Computed values

Compound; Space group; Case; Theory; Vacuum work function [eV]
B1 In1 Pd8; #164; (0001)-oriented surface; PBEsol; 4.96
Nb1 Ta1; #131; (212)-oriented surface; r²SCAN; 3.77